Simulation summary

A Nb_W center in tetragonal ZrW4O12 (#139) (site fraction 1/8) was studied in vdW-DF2, where its ΔE_sub equals -2.28 eV.